Within LDA, monoclinic Na2AuGaF6 in C2/m, monoclinic (on the lattice of Ag2AuGaF6) (remark: doubtful) is found to have a hole effective mass (harmonic mean over directions) of 4.000 m₀.
Within MGGAC, rhombohedral Ga2Al5P4As3 in R3m, rhombohedral is found to have a hole effective mass (harmonic mean over directions) of 0.380 m₀.
Cu4Cd2SiGeS8 in Amm2 (on the lattice of Cu4Zn2SiGeS8) was studied in r2SCAN, where its hole effective mass (harmonic mean over directions) equals 0.511 m₀.
InGaZnO4 in R3m (+3% biaxial strain in the (11-20) plane) was studied in BLYP, where its hole effective mass (harmonic mean over directions) equals 0.817 m₀, its energy difference ΔE with respect to the unstrained lattice equals 15.63 meV per atom and its mean biaxial stress (tension positive) equals 6.487 GPa.
Within PBEsol, rhombohedral Be2HgZn2Se5 in R3m, rhombohedral (-0.75% uniaxial strain along [11-20]) is found to have a hole effective mass (harmonic mean over directions) of 0.360 m₀, an energy difference ΔE with respect to the unstrained lattice of 0.306 meV per atom and a uniaxial stress (+ tensile, − compressive) of -0.565 GPa.
Within r2SCAN, orthorhombic NaB6C in Amm2, orthorhombic (remark: doubtful) is found to have a hole effective mass (harmonic mean over directions) of 0.502 m₀.
monoclinic C7H8S in P2_1, monoclinic (+3.6% biaxial strain in the (010) plane, other dimensions held) was studied in r2SCAN+D3(BJ) (remark: doubtful), where its hole effective mass (harmonic mean over directions) equals 5.492 m₀.
Within r2SCAN, triclinic ordered RbTe0.5Se0.5S2 in P1, triclinic (remark: doubtful) is found to have a hole effective mass (harmonic mean over directions) of 1.432 m₀.
tetragonal Al7PSb6 in I-4m2, tetragonal was studied in r2SCAN, where its hole effective mass (harmonic mean over directions) equals 0.221 m₀.
monoclinic C4O6 in P2_1/c, monoclinic was studied in HSE06+D3(BJ) (remark: doubtful), where its hole effective mass (harmonic mean over directions) equals 4.681 m₀.
In4Ga2Se5S in P3m1 (at 8 GPa) was studied in LDA, where its hole effective mass (harmonic mean over directions) equals 0.251 m₀.
HfSn2ZrSe8 in P3m1 was studied in rev-vdW-DF2, where its hole effective mass (harmonic mean over directions) equals 0.571 m₀.
monoclinic KGdSeS in P2/m, monoclinic was studied in PBEsol, where its hole effective mass (harmonic mean over directions) equals 0.421 m₀, its GH equals 25.83 GPa, its Young's modulus (Voigt–Reuss–Hill average) equals 63.99 GPa, its maximum atom-resolved spin moment equals 6.929 μ_B, its isotropic Poisson ratio (VRH) equals 0.239 and its polycrystalline longitudinal sound velocity equals 4.005 km/s.
Within PBEsol, monoclinic Ag5Te2Cl in C2/m, monoclinic (remark: doubtful: it relaxed to a cell whose proportions differ from the given one's by over 8%) is found to have a hole effective mass (harmonic mean over directions) of 0.452 m₀.
Within HSE06+D3(BJ), triclinic C3H6N8 in P-1, triclinic (at 4 GPa) (remark: doubtful) is found to have a hole effective mass (harmonic mean over directions) of 2.870 m₀.
monoclinic KAuCl4 (potassium chloroaurate) in C2/c, monoclinic was studied in SCAN+rVV10, where its hole effective mass (harmonic mean over directions) equals 2.362 m₀.